AgCu9 [Cmmm], neutral Cu vacancy (site 3 of 5), 50-atom cell, Cu-rich | MACE-MPA-0 (machine-learned potential) | formation enthalpy: 0.93 eV
K$_{5}$PdO$_{2}$I [P4/mmm], neutral vacant I site ($\mathrm{Va_{I}}$), periodic cell with 36 atoms | DFT (r2SCAN) | net μ$_{spin}$ per cell: 1 μB | maximum local spin moment: 0.011 μB